DFT results

At the r2SCAN-L level, Be4Se3O in P-43m shows an average volume per atom of 14.2 Å³/atom.
At the PBEsol level, GaCuHf in P-6m2 shows a near-Fermi-level density of states (DOS, window half-width ≈ 0.4 eV) of 0.426 states/eV per atom, a modulus of rigidity (Hill average) of 85.05 GPa, an E_VRH of 212.4 GPa, an elastic stiffness constant C11 of 259.5 GPa, an elastic stiffness constant C12 of 97.09 GPa and an elastic stiffness constant C13 of 92.67 GPa.
According to MACE-MPA-0 (machine-learned potential), LuSbS in I4/mmm has a K_0 of 63 GPa.
According to r2SCAN+rVV10, CdPbSrO2ICl in Cm has an average volume per atom of 23.7 Å³/atom.
At the SOGGA level, Ag2AuCo in R3m shows a theoretical E_gap of 0.00 eV.
At the LDA level, magnesium diiodide in R-3m shows a frequency of the lowest Γ-point optical mode (negative values denote imaginary frequencies) of 67.33 cm^-1.
At the r2SCAN level, As2Te2Se in P21/m shows an average volume per atom of 28.8 Å³/atom.
According to mBEEF, MgPdSrBa in R3m has a near-Fermi-level density of states (DOS, window half-width ≈ 0.2 eV) of 0.721 states/eV per atom.
According to r2SCAN+SOC, InAl4Sb5 in Cm has an average volume per atom of 30.5 Å³/atom.
At the PET-OMAD-S (machine-learned potential) level, ZrGe in Cmcm (-1.5% biaxial strain in the (001) plane) shows a frequency of the lowest Γ-point optical mode (negative values denote imaginary frequencies) of 111.8 cm^-1.
At the PBEsol level, NaCl2 in I4/mmm shows a frequency of the lowest Γ-point optical mode (negative values denote imaginary frequencies) of 34.30 cm^-1.
At the HSE06+D3(BJ) level, Pt2VS5Se in P3m1 shows a theoretical E_gap of 0.00 eV.
At the LDA (VWN) level, RuNiSrGe2 in I-4m2 shows a near-Fermi-level density of states (DOS, window half-width ≈ 0.2 eV) of 0.381 states/eV per atom.
At the PBEsol level, GaV4ZnC2 in P-6m2 shows an elastic stiffness constant C33 of 306.8 GPa, an elastic stiffness constant C44 of 126.2 GPa, a polycrystalline Poisson's ratio ν (Hill average) of 0.220, a longitudinal sound velocity v_l (polycrystalline) of 7.344 km s⁻¹, an aggregate shear-wave velocity V_S of 4.401 km s⁻¹ and a θ_D from the mean sound velocity of 640.1 K.
At the PBEsol level, GaNbN2 in P3m1 shows a K_0 of 191 GPa.
According to RS-DDH, RbKCaH4 in I4mm (+5.4% shear strain between [001] and [100]) has a theoretical lowest direct band-gap energy E_dir of 5.972 eV.